crystal & method & remark & result \\
\hline
reaction cyclo[C(CH$_2$CH$_3$)(SiH$_3$)CHCHCHCH]* → cyclo[C(CH$_2$CH$_3$)(SiH$_2$)CHCHCHCH]* + H* on Si-terminated CoSi$_2$(111) & harmonic transition-state theory on r2SCAN+rVV10//rev-vdW-DF2 & the same calculation in rev-vdW-DF2 missed its lab check on barriers & log10 of the forward rate coefficient in s⁻¹ at 200 °C 10.0; log10 of the forward rate coefficient in s⁻¹ at 300 °C 10.0; log10 of the forward rate coefficient in s⁻¹ at 400 °C 9.9; base-10 logarithm of the per-site reverse rate constant in s⁻¹ at 300 °C and unit coverages -2.5; log10 of the reaction probability per incident gas molecule at 300 °C -2.1 \\
Si$_2$H$_6$* + F* → SiH$_3$SiH$_2$* + HF* on Si-terminated C54-TiSi$_2$(111) & harmonic transition-state theory on r2SCAN+rVV10//rev-vdW-DF2 & the same calculation in rev-vdW-DF2 missed its lab check on barriers & log10 k$_{fwd}$ (s⁻¹ per site, unit coverages) at 200 °C -5.9; log10 k$_{fwd}$ (s⁻¹ per site, unit coverages) at 300 °C -2.7; log10 k$_{fwd}$ (s⁻¹ per site, unit coverages) at 400 °C -0.4; base-10 logarithm of the per-site reverse rate constant in s⁻¹ at 300 °C and unit coverages 4.5 \\
the reaction TiI4* + AlCl2* → AlCl2I* + TiI3* on Al-terminated γ-TiAl(110) & harmonic transition-state theory on r2SCAN+rVV10//rev-vdW-DF2 & the same calculation in rev-vdW-DF2 missed its lab check on barriers; the energy of spin polarization is rev-vdW-DF2's; an adsorbed state has a lower form, perhaps behind a barrier; DFT didn't follow the whole path; the slab's lower magnetic state isn't used & log10 k$_{fwd}$ (s⁻¹ per site, unit coverages) at 200 °C 11.4; log10 k$_{fwd}$ (s⁻¹ per site, unit coverages) at 300 °C 11.5; log10 k$_{fwd}$ (s⁻¹ per site, unit coverages) at 400 °C 11.6 \\
loss of one Cl atom from adsorbed SiCl$_2$OCH$_3$ to the surface, forming SiClOCH$_3$* and Cl*, on Si-terminated TaSi$_2$(10-12) & harmonic transition-state theory on r2SCAN+rVV10//rev-vdW-DF2 & the same calculation in rev-vdW-DF2 missed its lab check on barriers; the surface itself rearranges & log10 of the forward rate coefficient in s⁻¹ at 200 °C 6.0; log10 of the forward rate coefficient in s⁻¹ at 300 °C 7.0; log10 of the forward rate coefficient in s⁻¹ at 400 °C 7.7; base-10 logarithm of the per-site reverse rate constant in s⁻¹ at 300 °C and unit coverages 7.9 \\